First-principles data

crystal; space group; theory; result
Sc₃PtGa₃Ge₂; P6̄2m, #189; DFT-r2SCAN; "nearest neighbours (Ga–Ge) 2.59 Å; nearest neighbours (Pt–Ga) 2.60 Å; nearest neighbours (Sc–Pt) 2.78 Å"
Cu₂ZnF₆; Pnnm, #58; r2SCAN+U; "nearest neighbours (Cu–F) 1.89 Å; nearest neighbours (Zn–F) 2.00 Å"
NdCoB5O10; P21/c; r2SCAN+U; "nearest neighbours (B–O) 1.34 Å; nearest neighbours (Co–O) 2.07 Å; nearest neighbours (Nd–O) 2.35 Å"
Pd₄AgAu₄; I4/mmm, #139; DFT-r2SCAN; "nearest neighbours (Pd–Pd) 2.77 Å; nearest neighbours (Au–Au) 2.82 Å; nearest neighbours (Ag–Au) 2.86 Å"
La₂ScAu₃Al₄; P4̄m2, #115; DFT-r2SCAN; "nearest neighbours (Au–Al) 2.55 Å; nearest neighbours (Sc–Al) 2.79 Å; nearest neighbours (La–Al) 3.31 Å"
Cs₂SrSnBr₆; P4/mmm, #123; r2SCAN+rVV10; "nearest neighbours (Sn–Br) 2.89 Å; nearest neighbours (Sr–Br) 2.92 Å; nearest neighbours (Cs–Br) 4.09 Å"
hexagonal FeInO3; P63/mmc; r2SCAN+U; "nearest neighbours (Fe–O) 1.93 Å; nearest neighbours (In–O) 2.19 Å"
KCoCl₃; P6₃/mmc, #194; r2SCAN+U; "nearest neighbours (Co–Cl) 2.45 Å; nearest neighbours (K–Cl) 3.46 Å"
Ca5Sb4; Cmce; r2SCAN+rVV10; "nearest neighbours (Sb–Sb) 2.86 Å; nearest neighbours (Ca–Sb) 3.15 Å"
PdInBi; F4̄3m, #216; DFT-r2SCAN; "nearest neighbours (Pd–Bi) 2.86 Å; nearest neighbours (Pd–In) 2.86 Å"
KPtS2O9; P-1; DFT-r2SCAN; "nearest neighbours (O–O) 1.25 Å; nearest neighbours (S–O) 1.44 Å; nearest neighbours (Pt–O) 2.00 Å; nearest neighbours (K–O) 2.81 Å"
YIr₂Al₄; Pnma, #62; DFT-r2SCAN; "nearest neighbours (Ir–Al) 2.49 Å; nearest neighbours (Y–Al) 3.00 Å"
Ga7Al2; P-31m; DFT-r2SCAN; "nearest neighbours (Ga–Ga) 2.88 Å; nearest neighbours (Ga–Al) 2.89 Å"
Sc2ZnAl3; Fmmm; DFT-r2SCAN; "nearest neighbours (Zn–Al) 2.51 Å; nearest neighbours (Sc–Al) 2.99 Å"
V₆NiGe; Pm3̄, #200; DFT-r2SCAN; "nearest neighbours (V–V) 2.29 Å; nearest neighbours (V–Ni) 2.61 Å; nearest neighbours (V–Ge) 2.63 Å"
RbCuBr₃; I4/mmm, #139; r2SCAN+rVV10; "nearest neighbours (Cu–Br) 2.35 Å; nearest neighbours (Rb–Br) 3.63 Å"
YCu2Al; R-3m; DFT-r2SCAN; "nearest neighbours (Cu–Al) 2.52 Å; nearest neighbours (Y–Cu) 2.77 Å"
K3AcAs2S8; C2/c; r2SCAN+rVV10; "nearest neighbours (As–S) 2.13 Å; nearest neighbours (Ac–S) 3.00 Å; nearest neighbours (K–S) 3.14 Å"
Li2ScHfPd2In2; P-4m2; DFT-r2SCAN; "nearest neighbours (Hf–Pd) 2.79 Å; nearest neighbours (Pd–In) 2.79 Å; nearest neighbours (Li–In) 2.81 Å; nearest neighbours (Li–Sc) 2.81 Å"
Cs₃Ag₂Cl₂F₅; I4/mmm, #139; DFT-r2SCAN; "nearest neighbours (Ag–F) 2.13 Å; nearest neighbours (Ag–Cl) 2.46 Å; nearest neighbours (Cs–F) 3.06 Å"
MnPd₈Al₂; C2/m, #12; DFT-r2SCAN; "nearest neighbours (Pd–Al) 2.49 Å; nearest neighbours (Mn–Pd) 2.58 Å"
AcTiO₃Cl; C2/m, #12; DFT-r2SCAN; "nearest neighbours (Ti–O) 1.87 Å; nearest neighbours (Ac–O) 2.35 Å; nearest neighbours (Ac–Cl) 3.12 Å"
Ac₃FeGa₂O₉; P3̄m1, #164; r2SCAN+U; "nearest neighbours (Ga–O) 1.96 Å; nearest neighbours (Fe–O) 2.00 Å; nearest neighbours (Ac–O) 2.79 Å"
Rb₂PmHoS₄; P2/m, #10; r2SCAN+rVV10; "nearest neighbours (Ho–S) 2.75 Å; nearest neighbours (Pm–S) 2.82 Å; nearest neighbours (Rb–S) 3.28 Å"
TlSbTeSe; R3m, #160; r2SCAN+rVV10; "nearest neighbours (Sb–Se) 2.95 Å; nearest neighbours (Sb–Te) 3.03 Å; nearest neighbours (Tl–Se) 3.14 Å"
CsCrUO₆; P2₁/c, #14; r2SCAN+U; "nearest neighbours (Cr–O) 1.58 Å; nearest neighbours (U–O) 1.81 Å; nearest neighbours (Cs–O) 3.03 Å"
PuCl2; P-3m1; r2SCAN+rVV10; nearest neighbours (Pu–Cl) 2.81 Å
half-Heusler TbPtSb; -; DFT-r2SCAN; "nearest neighbours (Pt–Sb) 2.85 Å; nearest neighbours (Tb–Pt) 2.85 Å"
B2 HfCo; -; DFT-r2SCAN; nearest neighbours (Hf–Co) 2.74 Å
Rh₆Al₂B; Fm3̄m, #225; DFT-r2SCAN; "nearest neighbours (Rh–B) 2.01 Å; nearest neighbours (Rh–Al) 2.76 Å"
ScPd₉Al₂; P4/mmm, #123; DFT-r2SCAN; "nearest neighbours (Pd–Al) 2.72 Å; nearest neighbours (Pd–Pd) 2.72 Å; nearest neighbours (Sc–Pd) 2.77 Å"
Cs₃Pm₂DySe₆; C2/m, #12; r2SCAN+rVV10; "nearest neighbours (Dy–Se) 2.89 Å; nearest neighbours (Pm–Se) 2.95 Å; nearest neighbours (Cs–Se) 3.56 Å"